compound & system & functional & remark & result \\
\hline
O dangling bond (backed by one Si) with added H near the interface of SiO2 on 3C-SiC(001) & within non-crystalline SiO₂, 3.6 Å from interface no. 1 & DFT-HSE06 & one site in one model; its depth differs with its charge; a lower structure may be missing; this method missed its lab check & binding energy (positive if bound) relative to a free H atom (Fermi level at the CBM of 3C-SiC) 4.60 eV \\
an O vacancy with added H near the interface of monoclinic HfO2(001) on amorphous SiO2 & 2.0 Å into the amorphous SiO2 from interface 1 & DFT-HSE06 & one site in one model; a nearby site is lower; a lower state of another sort isn't counted; includes a wider rearrangement of the stack; not checked against measurements & H binding energy at fixed charge state q = 0 (free-atom reference, positive = bound) 1.82 eV; binding energy (positive if bound) relative to a free H atom (Fermi level at the CBM of monoclinic HfO2) 3.86 eV \\
an N dangling bond (backed by two Ga and one Al) with added H near the interface of Si3N4 on the polar faces of Al0.25Ga0.75N & 1.1 Å into the Al0.25Ga0.75N from interface 2, the N face, (000-1), of Al0.25Ga0.75N against Si3N4 & DFT-r2SCAN & one site in one model; a lower structure may be missing; not checked against measurements & H binding energy at fixed charge state q = 0 (free-atom reference, positive = bound) 4.81 eV; E_bind(H) (relative to the isolated atom, εF at the VBM of Al₀.₂₅Ga₀.₇₅N, positive if exothermic) 4.81 eV; H binding energy Eb (free-atom reference, positive if bound, EF at Al₀.₂₅Ga₀.₇₅N midgap) 4.38 eV; E_bind(H) (isolated-atom reference, exothermic positive, EF = E_CBM of Al₀.₂₅Ga₀.₇₅N) 2.93 eV \\
B_Si + H near the HfO₂/SiO₂/Si₀.₇₅Ge₀.₂₅(001) interface, Si₀.₇₅Ge₀.₂₅ pseudomorphically strained to Si & Si₀.₇₅Ge₀.₂₅ side, 7.3 Å from interface 1, i.e. the upper (001) face of Si₀.₇₅Ge₀.₂₅ meeting SiO₂ & DFT-r2SCAN & one site in one model; not checked against measurements & H binding energy at fixed charge state q = -1 (free-atom reference, positive = bound) 1.07 eV; E_bind(H) (relative to the isolated atom, εF at the VBM of Si₀.₇₅Ge₀.₂₅, positive if exothermic) 1.95 eV; H binding energy Eb (free-atom reference, positive if bound, EF at Si₀.₇₅Ge₀.₂₅ midgap) 1.66 eV; E_bind(H) (isolated-atom reference, exothermic positive, EF = E_CBM of Si₀.₇₅Ge₀.₂₅) 1.38 eV \\